First-principles data

Compound  Case  Theory  Remark  ¹³C Fermi contact term a [MHz]  Dipolar part of the ¹³C hyperfine interaction, (A∥ − A_iso)/2 [MHz]
4H-silicon carbide  As–H complex (As_Si–Hᵢ), 4H polytype, charge +1, spin 1/2, on the quasi-cubic site of Si, about Cs symmetry, nucleus: C with 3 Si at 1.89 to 1.90 Å and 1 As at 1.92 Å, 1.92 Å from the atom with the most spin  r²SCAN on HSE06 geometries  this charge is never the stable one; in a test radical the isotropic part was over 25% off the all-electron value  26.3  7.92